According to r²SCAN+rVV10, the reaction Br* + H* → HBr(g) (recombinative desorption) at two bonded surface atoms (Si-Br and Ge-H) on hydrogen-passivated silicon (110) surface outside the reaction site (1.25 nm² cell) has a zero-point correction to the activation barrier of -0.07 eV and a zero-point vibrational contribution to the energy of reaction to the separated products of -0.09 eV.